Calculated properties

r2SCAN on r2SCAN+rVV10 geometries run on clean m-HfO2(-111), surface Hf atom (bonded to 6 O, and to O of the adsorbate; 0.9 Å below the adsorbate-free surface's top heavy atom; one of 3 alike) beside reacted dicobalt hexacarbonyl tert-butylacetylene (rearranged), coverage 0.76 per nm² (remark: other products may be lower; less sure, as electrons probably drifted into a level that the hole pulls down) finished: Hf Bader charge (core-hole state, incl. hole charge) = 2.78 e